First-principles data

| Compound | Symmetry | System | Method | Remark | Result |
|---|---|---|---|---|---|
| amorphous InGaZnO4 (cooled at 270 K/ps) | - | O atom (bonded to 1 Ga and 3 Zn; to 1 Ga and 2 Zn without the defect; 2.74 Å from the defect) at interstitial H (charge -1; as H on metal; nearest metals Zn at 1.6 Å, Zn at 1.8 Å, In at 2.7 Å, Zn at 3.2 Å and Zn at 3.6 Å) | HSE06 on r2SCAN geometries | such values missed their lab check; a learned potential made the glass; the structure isn't a minimum in HSE06; usually not the lowest form at this charge | quadrupole coupling C_Q of ¹⁷O -4.06 MHz |
| gas-phase proton-transfer reaction MoCl5 + CH3OH → Mo(CH3O)Cl4 + HCl | - | - | ωB97M-V//ωB97X-D3(BJ) | this method missed its lab check on activation energies | activation enthalpy at 298 K (from separated reactants, doublet path) -1.7 kJ/mol |
| gas-phase dissociative electron attachment e⁻ + IrCp(C4H6) → IrCp⁻ + 1,3-C4H6 | - | ligand: butadiene | ωB97M-V//ωB97X-D3(BJ) | not checked against measurements | thermochemical threshold energy at 0 K 3.56 eV |
| body-centred cubic tungsten (100) substrate with a thin melt-quenched SiOCH coating | - | layer of 53 atoms per nm², mean of 2 samples, 161 Å² surface cell | LAK + Boltzmann transport | the same calculation in r2SCAN missed its lab check; a learned potential made the layer; the bare face reconstructs in this cell; a lower electronic state was found but not used | diffuseness 1 - p of electron scattering (share of drift momentum lost, 0 if specular) 0.835; added resistivity times thickness per surface of a thick film 19.13 μΩ cm nm |
| bulk MgCl2 | R-3m | etch reaction MgCl2(s) + H2(g) → MgHCl(g) + HCl(g) | rev-vdW-DF2//r2SCAN+rVV10 | only r2SCAN+rVV10 has a lab check's verdict | overall reaction energy per atom removed 4.16 eV |
| gas-phase dissociative ionization e⁻ + TeCl(NHMe) → TeCl⁺ + NHMe + 2 e⁻ | - | - | CCSD(T)//ωB97X-D3(BJ) | not checked against measurements | thermochemical threshold energy at 0 K 11.06 eV |
| gas-phase ion-pair formation e⁻ + n-C6H14 → CH3CHCH2CH2CH2CH3⁺ + H⁻ + e⁻ | - | parent molecule: hexane | ωB97M-V//ωB97X-D3(BJ) | not checked against measurements | thermochemical threshold energy at 0 K 10.29 eV |
| α-cristobalite SiO2(101) surface with 2.4 OSi(CH3)3 and 2.4 OH groups per nm² | - | surface C atom (bonded to 3 H, and to C of the adsorbate; 0.3 Å below the adsorbate-free surface's top heavy atom) beside reacted benzaldehyde (turned into C8H9O (with CH3 from the slab, on Si)), coverage 0.61 per nm² | r2SCAN ΔSCF on r2SCAN+rVV10 geometries | its lab check passed, but had no case like this; one of several forms of this termination; other products may be lower | core-level C 1s binding energy (from the vacuum level of the adsorbate-free surface, calibrated to one measured line) 289.43 eV |
| gas-phase dissociation GeEtCl⁻ → GeEt⁻ + Cl | - | - | ωB97M-V//ωB97X-D3(BJ) | not checked against measurements | dissociation energy at 0 K 4.44 eV |
| gas-phase reaction MnEt(CO)5 → Mn(CO)5 + Et | - | - | CCSD(T)//PBE0-D3(BJ) | a large T1 diagnostic | bond dissociation enthalpy at 298 K 196.6 kJ/mol |
| tetragonal (P42/nmc) Hf0.5Zr0.5O2 with Si on 6.25% of the cation sites | - | clamped to the polar phase's (111) plane at -2% biaxial strain, in its own lowest orientation, one quasi-random Hf15Zr15Si2O64 cell | r2SCAN+rVV10 | not checked against measurements; the tetragonal cell is distorted, and is tetragonal only on average | theoretical band gap (counting any defect levels) 4.67 eV |
| MoOF4 + H2 → MoH(OH)F4 (addition, gas phase) | - | - | ωB97M-V//ωB97X-D3(BJ) | not checked against measurements | activation enthalpy at 298 K (from separated reactants, singlet path) 227.6 kJ/mol |
| surface reaction Al(Me-amd)Cl(ads) → Al(Me-amd)(ads) + Cl(ads) on CoAl(110) with mixed Al/Co termination | - | Me-amd: N,N'-dimethylacetamidinate | harmonic transition-state theory on RPBE//rev-vdW-DF2 | - | log10 of the forward rate constant in s⁻¹ (200 °C) 11.2; log10 of the forward rate constant in s⁻¹ (300 °C) 11.5; log10 of the forward rate constant in s⁻¹ (400 °C) 11.7; log10 of the backward rate constant in s⁻¹ (300 °C, per site at unit coverages) 10.1 |
| a-Si3N4 with 4.3 NH2/nm² and 4.3 NH/nm² | - | reaction N-H* + Si2Cl6 → N-Si(SiCl3)Cl2* + HCl, 1.16 nm² cell | rev-vdW-DF2//r2SCAN+rVV10 | r2SCAN+rVV10 missed its lab check on barriers; its edge-sharing tetrahedra may be unusually reactive; one patch of a glass that a learned potential made; the slab has a lower form | transition-state energy (relative to the separated reactants) -0.46 eV |
| BN | F-43m | vanadium (V, which isn't a vacancy) on B's site, in its lowest form at each charge | HSE06 | it may have changed its form; not checked against measurements | change in formation energy at +1% strain under uniaxial stress along [110] in the most favourable orientation (charge -1, Fermi level at the valence band top) -350 meV |
| monoclinic (P21/c) ZrO2 with Si on 6.25% of the cation sites | - | clamped to the polar phase's (111) plane at -2% biaxial strain, in its own lowest orientation, one quasi-random Zr30Si2O64 cell | r2SCAN+rVV10 | the monoclinic phase is strongly distorted | volume per cation site 34.81 Å³; mean in-plane stress (positive if tensile) -1.5 GPa |
| a-InGaZnO (In:Ga:Zn = 4:2:3) | - | hydroxyl's O at interstitial H (charge +1) | r2SCAN with half a core hole | such values missed their lab check; a learned potential made the glass; some sites aren't minima in HSE06; some sites include a lasting rearrangement of the glass | shift of the centroid of the O K-edge absorption (relative to the same atom without the defect, mean over 16 sites) 1.42 eV; shift of the centroid of the O K-edge absorption (relative to the same atom without the defect, lowest of 16 sites) 1.15 eV; shift of the centroid of the O K-edge absorption (relative to the same atom without the defect, highest of 16 sites) 1.90 eV; scatter (1σ) of the shift of the centroid of the O K-edge absorption (over 16 sites) 0.20 eV; shift of the centroid of the O K-edge absorption (relative to the same atom without the defect, mean over the 3 sites where it's bonded to 2 In and 1 Zn) 1.50 eV; shift of the centroid of the O K-edge absorption (relative to the same atom without the defect, mean over the 6 sites where it's bonded to 1 In and 2 Zn) 1.36 eV |
| substitutional B at the Al site 2.1 Å below the Al/Ni-terminated NiAl(110) surface | - | - | BEEF-vdW on rescaled rev-vdW-DF2 geometries | the same calculation in rev-vdW-DF2 missed its lab check on pure metals | substitution energy (B taken from gaseous BH3 minus 3/2 H2, Al returned to solid Al) 1.07 eV; segregation energy (from the like site 4.2 Å deep, negative if this site is favored) -0.24 eV |
| B at the Σ5 (310)[001] symmetric tilt boundary in body-centred cubic Mo | - | interstitial, 6.37 solute atoms per nm² | r2SCAN + Landauer transport | this method missed its lab check on pure metals' clean boundaries; the solute changed the boundary's structure | specific resistance added to the clean boundary's 0.818 fΩ m²; specific resistance 1.48 fΩ m²; mean electron reflection probability 64.6 %; Landauer conductance per area 0.4349 ×10¹⁵ S/m² |
| diamond cubic Si | Fd-3m | Zr on Si's site, neutral, Zr relaxed off the site, 1e20 defects/cm³ | PBEsol (partly with r2SCAN force constants) + T-matrix and Boltzmann transport | the same calculation in r2SCAN missed its lab check; from a small supercell, whose images affect the defect strongly | lattice thermal conductivity at 300 K (free paths limited by boundaries to 20 nm) 9.87 W/(m K); lattice thermal conductivity at 300 K (free paths limited by boundaries to 100 nm) 16.0 W/(m K); lattice thermal conductivity at 300 K (free paths limited by boundaries to 1000 nm) 24.0 W/(m K) |
| one more CH adsorbate on an Ir(111) slab preloaded with 7.8 CH per nm² | - | 1.03 nm² cell | optB88-vdW//rev-vdW-DF2 | the same calculation in rev-vdW-DF2 missed its lab check on clean surfaces | formation energy (against CH4(g) and H2(g)) 1.15 eV; change in adsorption energy from the clean surface (positive if weaker) 0.66 eV |
| hydrogenated amorphous silicon nitride (SiN:H) with 20% H (modelled as Si44N62H26) | - | one triplet O2 molecule, at one cell's lowest site, centred 2.2 Å from the nearest atom of the undisturbed glass, closest contact O to H 2.39 Å | r2SCAN+rVV10 | not checked against measurements; the glass is a bond-switching model; the search can miss sites where the gas takes an electron or reacts | solution energy (from the free gas, negative if bound) -0.07 eV; zero-point correction to the solution energy 0.03 eV |
| bare TiN(100) | - | reaction HfCl4 → HfCl4* (between the inhibitors) at a full inhibitor layer of acetylacetone (enol) (bound by Hacac → C5H7O2* + ½ H2; 3.4 per nm²), less one molecule per cell,, 1.78 nm² cell, gas at 10 Pa | transition-state theory on r2SCAN+rVV10 | not checked against measurements; from a constrained structure, not a true saddle; the top may be a constrained point on the way into the layer; with estimated vibrations | log10 of the net rate per site in s⁻¹, ignoring competing reactions (150 °C) 4.2; log10 of the net rate per site in s⁻¹, ignoring competing reactions (250 °C) 4.1; log10 of the net rate per site in s⁻¹, ignoring competing reactions (350 °C) 4.0 |
| TaC | Fm-3m | B trapped at a vacancy of C, B next to 6 Ta, including the vacancy's formation, B taken from B2H6 with release of H2, removed C referred to the pure element | r²SCAN | not checked against measurements | solution energy (without zero-point energy) 0.09 eV; solution energy (with zero-point energy) -0.23 eV |
| C54-TiSi2 | - | substitutional Be on the Ti site (Be_Ti) | RPBE | not checked against measurements | lowest principal value of the elastic dipole (positive if it expands the crystal) -6.0 eV; middle principal value of the elastic dipole (positive if it expands the crystal) -1.3 eV; highest principal value of the elastic dipole (positive if it expands the crystal) 0.9 eV |
| 4H-SiC | - | B-O pair (B_C–O_i), 4H polytype, charge +2, spin 1/2, on the quasi-cubic site of C, about Cs symmetry, nucleus: O with 1 B at 1.32 Å and 2 Si at 1.80 to 1.83 Å, part of the defect, 1.32 Å from the atom with the most spin | HSE06 | - | net p spin on the atom (in its PAW sphere) 0.103 electrons |
| reaction intermediate of WF6 + BH3 → WHF5 + BH2F (ligand exchange, gas phase) | - | singlet, with both the old and the new bonds | r2SCAN-D4//ωB97X-D3(BJ) | not checked against measurements | enthalpy at 298 K relative to the separated reactants -24.5 kJ/mol |
| amorphous In-Ga oxide (In:Ga = 2:1) | - | In atom (neighbours O at 2.05, 2.09, 2.12, 2.20 and 2.22 Å; nearest metal Ga at 3.10 Å), defect-free, quenched sample 2 | r2SCAN ΔSCF | not checked against measurements; a learned potential made the glass | core-level In 3d binding-energy shift (relative to its element's mean in the defect-free film) -0.02 eV |
| amorphous WO3 with 4.1 OH per nm² (a model of tungsten's native oxide) | - | reaction Ru(EtCp)2 → Ru(EtCp)* + EtCp* (Ru(EtCp)2 = bis(ethylcyclopentadienyl)ruthenium), 1.46 nm² cell | r2SCAN+rVV10 | this method missed its lab check on barriers; a higher saddle may lie on the way; one patch of a glass that a learned potential made; the saddle covers only part of the step | activation barrier (from the adsorbed state) 2.71 eV; transition-state energy (relative to the separated reactants) 1.55 eV |
| cubic Sc2O3 | - | F-vacancy pair (F_O–Vac_O), in its lowest form at each charge | r²SCAN | its two charges lie on unlike sites or axes; one charge would lose its carrier to a band; not checked against measurements | transition level above valence band (0/-1) 4.60 eV; pressure coefficient of the transition level's height above the valence band (0/-1) 19 meV/GPa; pressure coefficient of the transition level's depth below the conduction band (0/-1) -11 meV/GPa |
| Hf5Ge3 | P6_3/mcm | r2SCAN structure | GGA-PBEsol | - | mean Fermi velocity 4.30 ×10⁵ m/s |
| Pd adatom on a free-standing 1H-NbS2 monolayer with a V_S2 column vacancy (top and bottom S of the same column missing) | - | - | rev-vdW-DF2 | the same calculation in r2SCAN+rVV10 missed its lab check | binding energy (at its deepest site, against the free atom, positive if bound) 4.56 eV; energy relative to the free atom (at the transition state for passing through) -3.20 eV; energy relative to bulk Pd (at its deepest site) -0.54 eV; energy relative to bulk Pd (at the transition state for passing through) 0.82 eV; energy relative to an adatom on the pristine sheet (at its deepest site) -1.26 eV; energy relative to an adatom on the pristine sheet (at the transition state for passing through) 0.11 eV |